ωB97M-V/C-PCM//B3LYP-D4 run on cleavage of the Si–N bond by aqueous HF2⁻ in the Si(OH)3-NHCH3 cluster model of SiCN, explicit solvation by 3 further H2O, 1 mol dm⁻³ etchant, by an associative mechanism (remark: this method missed its lab check) finished: G(reactant complex) − G(separated reactants) at 25 °C = 0.0 kJ/mol, free energy of the Si–F bond-forming transition state TS1 relative to the isolated reactants at 25 °C = 28.6 kJ/mol, Gibbs free energy change for forming the intermediate adduct from the separated reactants at 25 °C = -30.3 kJ/mol, Gibbs free energy change ΔG on going from the separated reactants to the second TS (Si–N scission) at 25 °C = -19.6 kJ/mol, free energy of the product complex with respect to the isolated reactants at 25 °C = -47.0 kJ/mol
HISS run on fluorine substituting for oxygen in amorphous indium gallium zinc oxide (In:Ga:Zn = 10:1:1), in place of an O atom that was bonded to four In atoms at 2.15, 2.15, 2.21 and 2.21 Å (remark: a learned potential made the glass; not checked against measurements; one site in one model) finished: ΔE_rxn of O vacancy filling (½F2 reference, charge 0 → +1, EF = EC, negative when favored) = -4.59 eV, ΔE_rxn of O vacancy filling (½F2 reference, charge +2 → +1, EF = EC, negative when favored) = -5.58 eV
optB88-vdW//rev-vdW-DF2 run on the reaction Ir(acac)(CO)2(g) → Ir(s) + 2 CH2CO(g) + 1/2 C2H2(g) + 2 CO(g) + H2(g), acac: acetylacetonate (remark: this method missed its lab check, putting depositions too far uphill) finished: ΔEel for the reaction = 5.72 eV, ΔrG at 200 °C, pi = 1 bar for every gas = 1.87 eV, ΔrG at 300 °C, pi = 1 bar for every gas = 1.19 eV, ΔrG at 400 °C, pi = 1 bar for every gas = 0.51 eV
r2SCAN meta-GGA run on interfacial O in the Ru(0001)/β-Si3N4(0001) coincidence-lattice supercell, area per solute 1.58 nm², supercell with 25:3 surface cells, rotation angle 30°, in-plane strains in Si3N4 of 2.6% and 2.6% (remark: this method missed its lab check; an idealized interface, with no sites tried inside the Si3N4) finished: effect of solute on work of separation, per solute atom, Rice-Wang (positive = cohesion-enhancing, negative = embrittling), Ru-side fracture surface carrying the solute = -0.86 eV, change in work of separation per area for cleavage that leaves the solute on ruthenium = -0.09 J/m^2